Computed values

We ran DFT (PBE) on SnSi2O6 (C2, monoclinic) and found that its enthalpy of formation is -2.2 eV/atom.
We ran MACE-MPA-0 (machine-learned potential) on LiSbTi2O6 (R3) and found that its enthalpy of formation is -2.6 eV/atom.
When Y2Sc4AlInN8 (Fmmm, orthorhombic) is calculated with DFT-LDA, the enthalpy of formation is -1.8 eV/atom.
We ran DFT-LDA on VTaO4 (Pmn21, orthorhombic) (remark: doubtful) and found that its enthalpy of formation is -3.0 eV/atom.